First-principles data

| Formula | System | Functional | Shortest distance from the molecule's Al to the surface's Ru [Å] | Height of the precursor's Al above the undisturbed layer's top heavy atom [Å] | Net Bader charge of the adsorbed molecule [e] |
|---|---|---|---|---|---|
| bare (0001) face of ruthenium | trihydrido(trimethylamine)aluminium adsorbed on a full inhibitor layer of aniline (bound by aniline → C6H6N* + ½ H2; 1.9 per nm²), less one molecule per cell,, 1.57 nm² cell | r²SCAN+rVV10 | 2.41 | -0.4 | 0.81 |